{"compound": "Hf5Ru3", "space_group": "#123", "system": "Au replacing Ru (AuRu) (site 1 of 2), 1 in 12", "method": "r²SCAN", "average DOS within approximately ±0.4 eV of the Fermi level [states/eV per atom]": 0.664}
{"compound": "MgTiPdIn", "space_group": "#99", "system": "Cd replacing In (CdIn), 1 in 8", "method": "GGA-PBEsol", "average DOS within approximately ±0.4 eV of the Fermi level [states/eV per atom]": 0.791}
{"compound": "Sr2TaNbO6", "space_group": "#123", "method": "HSE06", "average DOS within approximately ±0.4 eV of the Fermi level [states/eV per atom]": 0.208}
{"compound": "Pd5BiSe2", "system": "two-dimensional (2D) nanosheet", "method": "r²SCAN", "average DOS within approximately ±0.4 eV of the Fermi level [states/eV per atom]": 0.533}
{"compound": "LaZn2In", "space_group": "#51", "system": "Ge replacing In (GeIn), 1 in 8", "method": "GGA-PBEsol", "average DOS within approximately ±0.4 eV of the Fermi level [states/eV per atom]": 0.476}
{"compound": "Nb12Al3Sn", "space_group": "Pmmm", "system": "neutral Nb vacancy (site 5 of 5), 32-atom cell", "method": "HSE06", "average DOS within approximately ±0.4 eV of the Fermi level [states/eV per atom]": 0.823}
{"compound": "Hf4Se7Te", "space_group": "P3m1", "method": "optB88-vdW", "average DOS within approximately ±0.4 eV of the Fermi level [states/eV per atom]": 0.178}
{"compound": "SrPtPd2As", "space_group": "#12", "system": "Ba replacing Sr (BaSr), 1 in 6", "method": "OFR2", "average DOS within approximately ±0.4 eV of the Fermi level [states/eV per atom]": 0.466}